DFT results

Formula	Case	Functional	Remark	Result
solid Ni(C12H28NP2SeTe)2 (C12H28NP2SeTe has SMILES CC(C)P(=[Se])(N=P([Te-])(C(C)C)C(C)C)C(C)C)	molecular solid crystallizing in P-1, primitive cell containing 1 formula unit	r²SCAN+rVV10//rev-vdW-DF2	the same calculation in rev-vdW-DF2 missed its lab check on differences between like compounds	ΔE_sub (static, no vibrations) 222.2 kJ/mol; sublimation enthalpy ΔH_sub at 298 K 220.4 kJ/mol
solid Zr(C13H14)Br2 (C13H14 has SMILES CC(C)(c1ccc[cH-]1)c1ccc[cH-]1)	molecular solid, space group: P21/m, formula units per primitive cell: 2	PBE0-D4//rev-vdW-DF2	the same calculation in rev-vdW-DF2 missed its lab check on differences between like compounds	ΔE_sub (static, no vibrations) 112.2 kJ/mol; sublimation enthalpy ΔH_sub at 298 K 108.1 kJ/mol; van der Waals (D4) contribution to the static-lattice sublimation energy 100.8 kJ/mol
solid Al(C9H19N2)2Cl (C9H19N2 has SMILES CCC(=NC(C)C)[N-]C(C)C)	molecular solid, space group: C2/c, formula units per primitive cell: 2	rev-vdW-DF2	this method missed its lab check on differences between like compounds; this functional's sublimation energies depend on the pseudopotentials	ΔE_sub (static, no vibrations) 135.5 kJ/mol; molar enthalpy of sublimation at T = 298 K, taken as the electronic sublimation energy minus 2RT 130.5 kJ/mol; energy cost of breaking up the lattice into free molecules without geometry relaxation 140.4 kJ/mol; molecular relaxation energy (gas-phase minimum minus isolated molecule at its crystal geometry) -4.9 kJ/mol
solid Ga(C9H11F6N2O)(Me)2 (C9H11F6N2O has SMILES CN(C)CCN=C(C=C([O-])C(F)(F)F)C(F)(F)F)	molecular crystal, P21/c, Z = 4 per primitive cell, hypothetical packing taken from the In analogue, ordered model of a disordered structure	r²SCAN-D4//rev-vdW-DF2	the same calculation in rev-vdW-DF2 missed its lab check on differences between like compounds	ΔE_sub (static, no vibrations) 102.1 kJ/mol; sublimation enthalpy ΔH_sub at 298 K 96.0 kJ/mol; van der Waals (D4) contribution to the static-lattice sublimation energy 60.0 kJ/mol